DFT results

orthorhombic Eu2Zn5In [Cmcm] by PBE+U => ΔEf -0.27 eV atom⁻¹
cubic zirconium(IV) carbide by MACE-MPA-0 (machine-learned potential) => B0 277 GPa; vs lab value: bulk modulus = 226 GPa (initial value from lattice parameter compression, shock-based marker pressure scale, high-pressure X-ray diffraction)